Simulation summary

DFT-LDA run on Co2RuSi6 (P-3m1, #164) finished: formation energy per atom = -0.52 eV/atom